Calculated properties

At the LAK level, a (11-20) film of MgTe (about 9 Å thick, with S for the outermost Te) shows a theoretical band gap of 3.55 eV. At the GGA-PBE level, the (010) YScIn₂N₄ surface in #12 (5.0 Å thick layer) shows a theoretical band gap of 0.00 eV. At the GGA-PBE level, the (010) YTlBr₄ surface in #65 (20.9 Å thick layer) shows a theoretical band gap of 2.81 eV. According to HSE06@PBE, HfSiC₂ in #160 has a theoretical band gap of 2.06 eV.